Within MACE-MPA-0 (machine-learned potential), rhombohedral Na2Hg2CaBi2 [R-3m] (ε_biax = -2% in the (0001) plane) is found to have a strain-induced change in total energy of 2.415 meV atom⁻¹ and a mean in-plane stress σ∥ (positive = tensile) of -0.605 GPa. Within MACE-MPA-0 (machine-learned potential), monoclinic Ba3Ga4Ge2 [C2/m] (ε_biax = +1.5% in the (001) plane) is found to have a strain-induced change in total energy of 3.071 meV atom⁻¹ and a mean in-plane stress σ∥ (positive = tensile) of 1.117 GPa.